- Cu2Y (P6/mmm, no. 191): r2SCAN meta-GGA theoretical density 6.57 g/cm³, cohesive energy 4.21 eV atom⁻¹, density of states at the Fermi energy 0.509 per eV per atom
- Ga3TiSi2 (Pmma, no. 51): r2SCAN meta-GGA theoretical density 5.07 g/cm³, energy relative to the most stable decomposition products 46 meV/atom, cohesive energy 3.98 eV atom⁻¹, density of states at the Fermi energy 0.27 per eV per atom
- GaCoB (P21/m, no. 11): r2SCAN meta-GGA theoretical density 7.02 g/cm³, energy relative to the most stable decomposition products 81 meV/atom, cohesive energy 4.72 eV atom⁻¹, density of states at the Fermi energy 0.24 per eV per atom
- Si4C3NF (Pnma, no. 62): r2SCAN meta-GGA theoretical density 3.01 g/cm³, energy relative to the most stable decomposition products 56 meV/atom, cohesive energy 6.11 eV atom⁻¹
- Be5ZnN4 (R3m, no. 160): r2SCAN meta-GGA theoretical density 3.70 g/cm³, energy relative to the most stable decomposition products 62 meV/atom, cohesive energy 4.92 eV atom⁻¹
- Sr2C (Fm-3m): r2SCAN meta-GGA theoretical density 4.09 g/cm³, cohesive energy 3.22 eV atom⁻¹
- WSc2MgTe6 (P1, no. 1): r2SCAN+rVV10 theoretical density 6.30 g/cm³, energy relative to the most stable decomposition products 119 meV/atom, cohesive energy 4.21 eV atom⁻¹, density of states at the Fermi energy 0.15 per eV per atom
- VSr3O5 (Pnma, no. 62): r2SCAN+U theoretical density 4.73 g/cm³, energy relative to the most stable decomposition products 92 meV/atom